Computed values

| Crystal | System | Method | Remark | Infrared intensity (per cell, field normal to the surface) [km/mol] |
|---|---|---|---|---|
| α-cristobalite SiO2(101) with 4.9 NH2 per nm² | band of the rock of CH2 bonded to C and N (mixed with the rock of CH3 bonded to C; rock of CH3 bonded to N; the higher in wavenumber of 2 such; one mode per cell) at the reacting site after the step N-H* + Hf(NEtMe)4 → N-Hf(NEtMe)3* + HNEtMe, 1.6 nm² cell | PBEsol | not checked against measurements; one of several forms of this termination; the product may have lower forms | 3.5 |
| clean Si(001)-(2×1) surface | band of the bend of SiH bonded to Ge and two Si (2 modes per cell) at the reacting site after the step SiH2Cl2(g) → SiHCl2* + H* (at the two atoms of one dimer (bare Si and bare Ge)), cell area 2.4 nm² | rev-vdW-DF2 | not checked against measurements; the product may have lower forms | 0.3 |